First-principles data

When Ta11WB6 in Cm is calculated with r2SCAN, the calculated Eg is 0.0 eV.
We ran r2SCAN on YZrPd2 in Amm2 and found that its bulk elastic modulus is 112 GPa.
When Mg2Sn3O8 in R-3m is calculated with r2SCAN, the total magnetic moment per atom is 0.0 μB/atom.
When K2PbSnBr2Cl4 in P21/m is calculated with r²SCAN+rVV10, the heat of formation is -1.6 eV per atom.
When FeGa3 in P42/mnm is calculated with r2SCAN, the G is 75 GPa and the tensile modulus is 186 GPa.
We ran r²SCAN+U on the (31-1) surface of Hf2TiO6 in C2/c and found that its γ_surf is 1.2 J/m^2.
We ran r2SCAN on ErCo3Si2 in C2/m and found that its cell volume per atom is 14 Å3/atom.
We ran r²SCAN+D4 on LaGeSe3 in P21/c and found that its cell volume per atom is 25 Å3/atom.
We ran r2SCAN on the (10-14) facet of ZnWN2 in R3m and found that its γ_surf is 2.2 J/m^2.
We ran r²SCAN+rVV10 on Tl4ZrTe4 in R-3 and found that its D_calc is 8.00 g/cc and its cohesive energy Ec is 3.42 eV per atom.
When the (103) facet of Cr5B3 in I4/mcm (spin-unpolarized) is calculated with r2SCAN, the γ_surf is 3.8 J/m^2.
We ran HSE06 on Be3ReO3N2H in Pm and found that its calculated Eg is 1.2 eV.